First-principles data

Within PBEsol, ZnMgTe$_2$ [#160] (at a pressure of 1 GPa) is found to have a volume of 30 Å³/atom. Ni$_2$PdPt [#12] was studied in EAM (force field) (remark: without LO-TO splitting), where its highest zone-center phonon frequency equals 264 cm-1.